Simulation summary

Formula	Symmetry	Functional	rms atomic displacement of thallium per Cartesian direction at 298 K [Å]	rms atomic displacement of thulium per Cartesian direction at 298 K [Å]	rms atomic displacement of tellurium per Cartesian direction at 298 K [Å]
TlTmTe₂	R3̄m	r²SCAN+rVV10	0.153	0.104	0.104